Computed values

- Cu2LaBaO4 in Pmma: PBE0 cell volume per atom 16 Å³ per atom
- CrAsO4 in I4_1md: r²SCAN+U cell volume per atom 10 Å³ per atom
- GeMo2N4 in Pc: r²SCAN cell volume per atom 11 Å³ per atom
- CoNaAs in P4/nmm: r²SCAN cell volume per atom 17 Å³ per atom
- Na2BaO2 in I-42d: r²SCAN cell volume per atom 20 Å³ per atom
- Fe4Se5 in P4/n: r²SCAN+rVV10 cell volume per atom 23 Å³ per atom
- VTi2N3 in Immm: r²SCAN cell volume per atom 9 Å³ per atom
- PbTi3N in Pm-3m: r²SCAN cell volume per atom 15 Å³ per atom
- FeScRuO5 in C2/m: r²SCAN+U cell volume per atom 11 Å³ per atom
- Hf2TeO6 in I4/mmm: r²SCAN+rVV10 cell volume per atom 11 Å³ per atom
- Ti2GeO2 in P1: r²SCAN cell volume per atom 12 Å³ per atom
- K6RbCs2P3 in Pmmn: LAK cell volume per atom 32 Å³ per atom
- ZrCuYS4 in Imma: r²SCAN cell volume per atom 22 Å³ per atom
- Cu2SnO5 in C2/c: r²SCAN cell volume per atom 10 Å³ per atom
- SnIn2Ti in P2/m: r²SCAN cell volume per atom 23 Å³ per atom
- Ir3Cu5 in P4/nmm: r²SCAN cell volume per atom 13 Å³ per atom